HSE06 hybrid DFT run on Cu5Co (space group #123), on the lattice of CoPt5 (remark: doubtful: the run may have ended in a false, metastable or unconverged electronic or spin state) finished: lowest optical phonon at the zone centre (negative if imaginary) = -71.13 cm⁻¹
r2SCAN meta-GGA run on Zr2TaRu6Zn3 (space group Cmmm) finished: formation energy = -0.4 eV/atom